First-principles data

## HgK2Te2 (No. 139)
GGA-PBEsol results
remark: without LO-TO splitting
highest optical phonon frequency at Γ: 208 cm⁻¹